Calculated properties

- Mo(110)/a-Al₂O₃/Mo(110) MIM structure with 6.2 added oxygen atoms per nm², Mo atom (bonded to 10 Mo at 2.58 to 3.23 Å and 1 Ti at 3.02 Å; bonded to the added Ti; in the electrode's outer plane) at Ti on Al's site (2.3 Å into the amorphous Al2O3 from the electrode's outer plane) in a stack: r2SCAN ΔSCF (remark: atoms' shifts narrowly missed their lab check; one small model of the interface; the stack has a lower, rebuilt form; includes a wider rearrangement of the stack; atoms move off their sites) Mo 3d core-level shift relative to the same atom in the defect-free structure -0.21 eV
- 2H-tungsten disulphide [P6₃/mmc, no. 194], molybdenum–chlorine defect pair (MoW–ClS), 2H polytype, at the measured lattice, charge +1, atom: Mo with 5 S at 2.39 to 2.40 Å and 1 Cl at 2.46 Å, part of the defect: PBEsol ΔSCF on r2SCAN geometries (remark: such values missed their lab check, which had only other elements) Mo 3d core-level shift with respect to Mo_W in the 0 charge state 0.62 eV